First-principles data

r²SCAN predicts that substitutional silicon on the hafnium site (Si_Hf) in hafnium zirconium oxide HfZrO4 (Pc) (M_tot = 1 μ_B at q = +1, M_tot = 0 μ_B at q = 0) (remark: it has rearranged away from the named sites; such barriers missed their lab check, and real ones can be far lower) has a classical capture barrier from the configuration-coordinate curves (electron capture at charge +1) of 1.13 eV. HSE gives a missing nitrogen atom neighboring substitutional arsenic on the nitrogen site (v_N–As_N) in wurtzite GaN (P6_3mc) (μ_tot(q = +3) = 0 μB, μ_tot(q = +2) = 1 μB, q = +2 in a metastable atomic configuration) (remark: one charge is never the lowest (negative U); from an extrapolated curve; such barriers missed their lab check, and real ones can be far lower) a classical capture barrier from the configuration-coordinate curves (electron capture at charge +3) of 1.01 eV. r²SCAN gives iron in an interstitial position neighboring substitutional carbon (Fe_i–C_Si) in diamond cubic Si (μ_tot(q = +1) = 3 μB, μ_tot(q = 0) = 2 μB, q = +1 in a metastable atomic configuration) (remark: the pair isn't bound at some charges; from an extrapolated curve; such barriers missed their lab check, and real ones can be far lower) a classical capture barrier from the configuration-coordinate curves (electron capture at charge +1) of 0.54 eV and a classical capture barrier from the configuration-coordinate curves (hole capture at charge 0) of 0.03 eV. HSE predicts that substitutional iridium on the zinc site (Ir_Zn) in wurtzite ZnO (M_tot = 2 μ_B at q = +1, M_tot = 3 μ_B at q = 0) (remark: a lower electronic state was found; one vibration describes it poorly; such barriers missed their lab check, and real ones can be far lower) has a classical capture barrier from the configuration-coordinate curves (electron capture at charge +1) of 0.72 eV. HISS predicts that substitutional yttrium on the calcium site (Y_Ca) in fluorite CaF2 (M_tot = 0 μ_B at q = +1, M_tot = 1 μ_B at q = 0) (remark: one charge is never the lowest (negative U); from an extrapolated curve; such barriers missed their lab check, and real ones can be far lower) has a classical capture barrier from the configuration-coordinate curves (electron capture at charge +1) of 0.14 eV and a Marcus capture barrier (electron capture at charge +1) of 0.16 eV. HSE predicts that C on O's site next to interstitial Li in alpha-quartz SiO2 (P3221) (net spin 1 μB at charge +2 and 2 μB at charge +1, in a metastable form at charge +2) (remark: one charge is never the lowest (negative U); it has rearranged away from the named sites; the pair isn't bound at some charges; one vibration describes it poorly; such barriers missed their lab check, and real ones can be far lower) has a classical capture barrier from the configuration-coordinate curves (hole capture at charge +1) of 0.23 eV and a Marcus capture barrier (hole capture at charge +1) of 0.05 eV. HISS gives substitutional osmium on the cadmium site (Os_Cd) in zinc blende CdTe (M_tot = 0 μ_B at q = +2, M_tot = 1 μ_B at q = +1) (remark: from an extrapolated curve; such barriers missed their lab check, and real ones can be far lower) a classical capture barrier from the configuration-coordinate curves (electron capture at charge +2) of 1.11 eV. HSE gives a native selenium interstitial (Se_i) in zinc blende ZnSe (M_tot = 1 μ_B at q = +1, M_tot = 0 μ_B at q = 0) (remark: such barriers missed their lab check, and real ones can be far lower) a classical capture barrier from the configuration-coordinate curves (electron capture at charge +1) of 1.71 eV, a Marcus capture barrier (electron capture at charge +1) of 2.16 eV and a Marcus capture barrier (hole capture at charge 0) of 0.00 eV.